First-principles data

Task: estimate the HSE06 hybrid DFT result for CsNdO2 (P63/mmc) (remark: 4f levels left out).
Answer: computed direct gap Eg^dir 4.31 eV and computed band gap with SOC 4.20 eV

Task: estimate the HSEsol result for CsSi₈H (P2₁/m).
Answer: computed direct gap Eg^dir 0.80 eV, density ρ 2.85 g/cm³ and energy relative to competing phases 47 meV atom⁻¹

Q: What does HSE06 hybrid DFT give for Na₈(NO₃)₆(O₂) (R3̄)?
A: The computed direct gap Eg^dir is 3.35 eV.

Q: What does r2SCAN meta-GGA give for Fe₃O₅ (Cmcm)?
A: The computed direct gap Eg^dir is 0.63 eV.

Task: estimate the HSE06 hybrid DFT result for hexagonal Bi₂Ge₂Te₅ (P3̄m1).
Answer: computed direct gap Eg^dir 0.91 eV

Task: estimate the HSE06 hybrid DFT result for ThZnSbN (P4/nmm).
Answer: computed direct gap Eg^dir 0.46 eV

Task: estimate the HSE06 hybrid DFT result for MgIr₂Se₄ (Fd3̄m).
Answer: computed direct gap Eg^dir 1.91 eV

Task: estimate the HSE06 hybrid DFT result for SiS2F12 (R-3).
Answer: computed direct gap Eg^dir 7.15 eV

Q: What does HSE06 hybrid DFT give for Tl₄CaTe₃ (I4/mcm)?
A: The computed direct gap Eg^dir is 0.97 eV.

Task: estimate the r2SCAN meta-GGA result for Zr-umbite (K₂ZrSi₃O₉·H₂O).
Answer: computed direct gap Eg^dir 5.78 eV

Q: What does HSE06 hybrid DFT give for crystalline borazine (B₃N₃H₆)?
A: The computed direct gap Eg^dir is 6.66 eV.

Task: estimate the HSE06 hybrid DFT result for Ho₂HfO₂N₂ (Pbam) (remark: 4f levels left out).
Answer: computed direct gap Eg^dir 2.22 eV

Q: What does HSE06 hybrid DFT give for OsAsS (Pbca)?
A: The computed direct gap Eg^dir is 1.71 eV and the computed band gap with SOC is 1.58 eV.
Measurements on OsAsS (P21/c) find an optical gap of 1.3 eV (298 K, approximate, diffuse reflectance).

Task: estimate the HSE06 hybrid DFT result for orthorhombic LaInO₃ (Pnma).
Answer: computed direct gap Eg^dir 4.34 eV, density ρ 7.16 g/cm³ and energy relative to competing phases -15 meV atom⁻¹

Task: estimate the HSE06 hybrid DFT result for Al₂Zr₃O₆(BO₃)₂ (R3̄).
Answer: computed direct gap Eg^dir 5.03 eV and computed band gap with SOC 4.79 eV

Q: What does optB86b-vdW give for Li₃ScTiV₃Co₅Ge₅ (Cm)?
A: The computed direct gap Eg^dir is 0.93 eV.